| crystal | space group | functional | distance to the next valence band [eV] |
|---|---|---|---|
| zinc hexafluorostannate | P$\bar{3}$1c, #163 | DFT-r2SCAN | 0.00 |
| ScYTl$_2$Te$_4$ | P2/m, #10 | r²SCAN+rVV10 | 0.93 |
| Ag$_2$TeSe$_2$S | Cmc2$_1$, #36 | r²SCAN+rVV10 | 0.00 |
| Mg3P2 | P42/nmc | DFT-r2SCAN | 0.00 |
| HoTl$_3$I$_6$ | C2, #5 | r²SCAN+rVV10 | 0.35 |
| PbSb$_2$Te$_4$ | R$\bar{3}$m, #166 | r²SCAN+rVV10 | 0.69 |
| Cs$_2$SiH$_5$F | I4mm, #107 | DFT-r2SCAN | 1.29 |
| monoclinic HfCeSr2O6 | No. 14 | DFT-r2SCAN | 0.00 |